DFT results

## Pd5PtGa2 intermetallic (I4/mmm, No. 139)
MACE-MPA-0 (machine-learned potential) results
remark: doubtful: the cell and its end members may not have kept one structure
enthalpy of mixing ΔH_mix from the Pm-3m end members Pt3Ga and Pd3Ga: -8.089 meV/atom

## LaAu2 (P6/mmm), (10-11) surface, 5.4 Å film
r²SCAN results
density of electronic states g(E) within roughly 0.2 eV on either side of the Fermi level: 0.631 states/eV per atom

## C, Ge_C in a sheet, 1 of 32 replaced
GGA-PBEsol results
remark: doubtful
E_vac − E_VBM: 4.69 eV

## Sn5SiGe6 (P31m, No. 157)
GGA-PBE results
remark: doubtful
GH: 30.94 GPa
Hill-averaged Young's modulus: 76.58 GPa
Voigt-Reuss-Hill Poisson ratio ν_VRH: 0.238
Vickers hardness predicted by an empirical model: 4.672 GPa
vL (polycrystal): 4.178 km/s
transverse sound velocity vt of the polycrystalline aggregate: 2.451 km/s